{"formula": "LaHTe", "sg": "P-6m2, No. 187", "xc": "derived from r2SCAN and from the RPA on formation and cohesion (on PBE's orbitals)", "shift in formation energy E_f due to the RPA correction [eV per atom]": 0.09}
{"formula": "NiSi2", "sg": "Fm-3m", "xc": "derived from r2SCAN and from the RPA on formation and cohesion (on PBE's orbitals)", "shift in formation energy E_f due to the RPA correction [eV per atom]": 0.11}
{"formula": "B2 ZrRu", "sg": "Pm-3m", "xc": "derived from r2SCAN and from the RPA on formation and cohesion (on PBE's orbitals)", "shift in formation energy E_f due to the RPA correction [eV per atom]": 0.05}